ordered Zr$_5$Cu$_2$In$_{0.5}$Ga$_{0.5}$ (space group Cmmm) by PET-MAD-S 1.6 (machine-learned potential) (remark: doubtful: it relaxed to a cell whose proportions differ from the given one's by over 8%) → bulk modulus K 104 GPa
Ca2BeN2 (space group I4/mmm), O substituting for N, 1 in 10 by HSE06 → calculated maximum gap around the Fermi energy 1.714 eV, calculated energy separation between the highest filled and lowest empty states 0.000 eV
AlAsB$_2$P$_2$(100) slab (space group I$\bar{4}$m2), 8.6 Å film by SCAN → workfunction 4.96 eV
BeMgSe$_2$(110) slab (space group I$\bar{4}$2d), 6.0 Å film by SevenNet-l3i5+D3(BJ) (machine-learned potential) → surface energy γ 0.70 J/m²